Calculated properties

Task: estimate the PET-OMAD-S (machine-learned potential) result for luzonite-type Ga3InP4.
Answer: average volume per atom 21.4 A^3/atom

Q: What does PBE give for rutile-type iridium oxide (under biaxial strain of +1.5% in the (110) plane)?
A: The DOS near EF (about ±0.2 eV) is 0.516 states/eV per atom, the E_strained − E_unstrained is 9.724 meV per atom and the direction-averaged in-plane stress σip (positive for tension) is 9.275 GPa.

Task: estimate the PBEsol result for GaAlPAs (space group P3m1) (+1% biaxial strain in the (0001) plane) (remark: doubtful).
Answer: static k value 12.8

Task: estimate the RPBE result for SnPbGe2 (tin lead germanide) (space group R3m, no. 160) (+0.5% axial strain in the [0001] direction).
Answer: average volume per atom 33.1 A^3/atom

Task: estimate the LDA result for wurtzite AlAs (space group P63mc) (on the lattice of GaAs).
Answer: bulk modulus K 77 GPa
Measurements on unstrained AlAs (F-43m) find a bulk modulus of 77.2 GPa.

Q: What does HSE06@PBE give for SiO2 (space group P6322) (-1.5% biaxial strain in the (11-20) plane) (remark: doubtful: the cell may not be fully relaxed)?
A: The computed energy gap is 7.27 eV.
Experiment gives unstrained SiO2 (amorphous) a band gap of 8.9 eV (approximate).

Task: estimate the PBEsol result for Ti5C2N3 (space group I4/mmm) (-0.5% biaxial strain in the (110) plane).
Answer: lattice parameter along the a axis 2.992 Å, c-axis lattice parameter 21.09 Å, crystallographic density Dx 5.371 g/cm3, ⟨dNN⟩ 2.103 Å, minimum first-shell coordination distance d_min of C 2.097 Å and first-shell C bond distance (max.) 2.123 Å

Task: estimate the WC result for TiGeN2O (space group Cc, no. 9) ([001]–[100] shear strain: +2.25%).
Answer: hole effective mass (harmonic mean over directions) 1.991 m_e

Q: What does PET-OMat-S (machine-learned potential) give for HfTiV2O8 (hafnium titanium vanadium oxide) (space group Pm, no. 6) (under biaxial strain of -3% in the (001) plane)?
A: The average volume per atom is 17.3 A^3/atom.

Task: estimate the MACE-MPA-0 (machine-learned potential) result for Ga3AlO6 (gallium aluminum oxide) (space group Cm, no. 8) (+1% biaxial strain parallel to (100), zero out-of-plane strain).
Answer: E_strained − E_unstrained 2.368 meV per atom and direction-averaged in-plane stress σip (positive for tension) 3.522 GPa

Q: What does PBEsol give for PtSn4 intermetallic (space group Ccce, no. 68) (under biaxial strain of +1.5% in the (001) plane)?
A: The direction-averaged in-plane stress σip (positive for tension) is 1.843 GPa.

Q: What does PBE give for RuNbN2 (ruthenium niobium nitride) (space group P3m1, no. 156) (pressure: 9 GPa)?
A: The computed energy gap is 0.00 eV.

Q: What does PBE give for AuCuSn2 intermetallic (space group P-6m2, no. 187) (-2% axial strain in the [1-100] direction)?
A: The computed energy gap is 0.00 eV.

Task: estimate the r2SCAN+D3(BJ) result for TiSn3Se8 (space group P2/m) (+0.75% biaxial strain in the (100) plane).
Answer: average volume per atom 25.6 A^3/atom

Q: What does PW91 give for Sn4C3Ge (space group P3m1, no. 156) (under biaxial strain of -1.5% in the (11-20) plane)?
A: The DOS near EF (about ±0.2 eV) is 0.202 states/eV per atom, the E_strained − E_unstrained is 3.695 meV per atom and the direction-averaged in-plane stress σip (positive for tension) is -2.351 GPa.

Q: What does HSE06@PBE give for BaPbZr2O6 (barium lead zirconium oxide) (space group P4/mmm, no. 123) (under biaxial strain of -1% in the (001) plane)?
A: The computed energy gap is 4.65 eV.